Simulation summary

With the RPA on a reaction (on r2SCAN's orbitals, with some energies from r2SCAN), we obtain for Sc4Pd7Ge6 (Im-3m, #229) (remark: from its rivals) an energy released by reactive uptake of N2 in the random-phase approximation of 4.47 eV per molecule.
With the RPA on a reaction (on r2SCAN's orbitals), we obtain for Sc4Ir7Ge6 (Im-3m, #229) an energy released by reactive uptake of N2 in the random-phase approximation of 2.63 eV per molecule.